Calculated properties

Crystal & Space group & Case & Method & Remark & Surface energy [J/m²] \\
\hline
AlCu & R-3m, No. 166 & (11-20)-oriented surface, 6.9 Å film & PET-OMat-S (machine-learned potential) & - & 1.2 \\
CSi$_3$ & R3m, No. 160 & (11-20)-oriented surface, 9.9 Å film & r2SCAN meta-GGA & doubtful: it includes the strain energy of another functional's geometry & 0.9 \\
IrTe2 & C2/m & (010) surface, 4.0 Å film & DFT (PBEsol) & - & 0.9 \\
TiPdSi2 & P21/m & (010) surface, 3.5 Å film & DFT (PBEsol) & - & 1.6 \\